Within PBEsol, Ba6Sr5CaMg4 [C2/m, no. 12] ((010) plane strained biaxially by -1%) (remark: doubtful) is found to have an energy relative to the unstrained cell of 0.380 meV/atom.

Within PET-OMAD-S (machine-learned potential), MgCd2ZnTe4 [R3m] (-1.5% biaxial strain in the (0001) plane) is found to have an energy relative to the unstrained cell of 3.355 meV/atom and a mean in-plane stress, positive in tension of -1.113 GPa.

Within MACE-MPA-0 (machine-learned potential), La3YIn4 [P4/mmm] (+4.5% uniaxial strain along [100]) is found to have an energy relative to the unstrained cell of 2.121 meV/atom and a uniaxial stress, positive in tension of 0.385 GPa.

Within PBEsol, HgCdSTe [R3m] (+2% biaxial strain in the (0001) plane) is found to have an energy relative to the unstrained cell of 5.224 meV/atom and a mean in-plane stress, positive in tension of 1.448 GPa.

Within PET-MAD-S 1.6 (machine-learned potential), CaCdCu4O6 [Pmm2, no. 25] ((001) plane strained biaxially by +1%) is found to have an energy relative to the unstrained cell of 1.481 meV/atom and a mean in-plane stress, positive in tension of 1.977 GPa.

Within PET-OMAD-S+D3(BJ) (machine-learned potential), a sheet of indium monoselenide (InSe) (uniaxial ε = +0.8% along the shortest lattice translation) is found to have an energy relative to the unstrained cell of 0.280 meV/atom and a uniaxial stress, positive in tension of 0.346 N/m.

Within SevenNet-l3i5 (machine-learned potential), IrPtNi3Al5 [P4mm, no. 99] ((001) plane strained biaxially by +2.4%) is found to have an energy relative to the unstrained cell of 3.062 meV/atom and a mean in-plane stress, positive in tension of 1.547 GPa.

In5GaAlN7 [R3m] (-1.5% uniaxial strain along [0001]) was studied in GFN1-xTB (tight binding), where its energy relative to the unstrained cell equals 1.151 meV/atom and its uniaxial stress, positive in tension equals -1.865 GPa.